{"compound": "orthorhombic Y2Si2O7 (yttrium disilicate)", "space_group": "Pnma, #62", "system": "(1 0 0) facet", "method": "r2SCAN", "IP [eV]": 7.50}
{"compound": "monoclinic MoPt3", "space_group": "C2/m, #12", "method": "r2SCAN", "E_f [eV/atom]": -0.31}